Formula	System	Functional	Remark	Result
bare Si(100), with buckled dimers (p(2×2)) versus dried amorphous SiO2, with strained, exposed Si and 1.4 free OH per nm²	initial uptake of Si2H6 with no inhibitor, at 10 Pa precursor	transition-state theory on rev-vdW-DF2//r²SCAN+rVV10 (no better than guessing on published processes)	this method missed its lab check on sticking probabilities; first steps on ideal surfaces, not a film's selectivity; one patch of a glass that a learned potential made; the limits are for a further step that takes 1 s or no time; the slab has a lower form; this approach missed its lab check on selectivity; uptake on dried SiO2 may be too low	log10[r_uptake(bare Si)/r_uptake(dried SiO2)] at 400 °C (lower bound) 3.0; log10[r_uptake(bare Si)/r_uptake(dried SiO2)] at 500 °C (lower bound) 1.4; log10[r_uptake(bare Si)/r_uptake(dried SiO2)] at 600 °C (lower bound) 1.4; upper bound on the base-10 logarithm of the ratio of the uptake rate on adsorbate-free silicon to that on dried SiO2 at 400 °C 4.3; upper bound on the base-10 logarithm of the ratio of the uptake rate on adsorbate-free silicon to that on dried SiO2 at 500 °C 6.0; upper bound on the base-10 logarithm of the ratio of the uptake rate on adsorbate-free silicon to that on dried SiO2 at 600 °C 6.7
amorphous SiO2 surface model (OH coverage = 4.1 nm⁻²)	band of the O-H stretch of weakly hydrogen-bonded OH bonded to Si (the lower in wavenumber of 2 such; one mode per cell) at the reacting site before the step O-H* + O-MoCl4* → (O)2MoCl3* + HCl (earlier: MoCl5 binds at O-H and loses Cl as HCl), cell covering 1.5 square nanometres	PBEsol	one small patch, and a learned potential made the glass	average length of the stretching bonds 0.991 Å
Ruddlesden-Popper Sr2TiO4	(001) film clamped to the lattice of LaNiO3, space group I4/mmm	r²SCAN+rVV10	not checked against measurements	energy cost of straining the stress-free cell 59.5 meV per formula unit; average in-plane stress (tensile positive) -5.8 GPa; ε_biaxial (positive in tension) -1.81 %
aqueous cleavage of the B-O bond of B(OH)2-OSi(OH)3 (a cluster model of borosilicate glass) by two HF	3 more waters included explicitly, 1 mol dm⁻³ etchant with its components already associated, proceeds associatively	ωB97M-V/C-PCM//B3LYP-D4	this method missed its lab check	Gibbs free energy barrier at 25 °C (largest rise from the reactants or any preceding minimum) 50.9 kJ mol⁻¹; log10 of the pseudo-first-order Eyring rate constant per bond in s⁻¹ at 25 °C and 1 mol/L preassociated etchant 3.9
hydroxylated wz-ZnO(0001) slab with a bridging OH surface density of 5.6 nm⁻²	MoO2Cl2 adsorbed, in-plane cell area 1.08 nm², pressure of the gas 10 Pa	transition-state theory on r²SCAN+rVV10	not checked against measurements; includes a rearrangement of the surface; the polar slab has an unscreened field	base-10 logarithm of the equilibrium fractional coverage of the intact adsorbate at 250 °C, without reactions 0.0
gaseous Rh(CO)2	name: dicarbonylrhodium	ωB97M-V without VV10//ωB97X-D3(BJ)	-	total dipole moment 2.61 D
H interstitial in low-density amorphous InGaZnO4 (5.53 g/cm³)	Δμ = 0 relative to ½H2, EF = CBM, sample 1 with 168 atoms	HSE06	a learned potential made the glass; not checked against measurements; includes a lasting rearrangement of the glass	E_form at the most stable site (OH beside 2 trapped e⁻, q = -1) -0.14 eV
RhAl (CsCl prototype), Σ3 (111)[1-10] symmetric tilt GB, F interstitial	solute in its most stable interstitial site, area per solute 0.61 nm²	r2SCAN	not checked against measurements	segregation energy, E_seg, with the solute at an interstitial site in bulk RhAl as reference (negative for attraction) -2.11 eV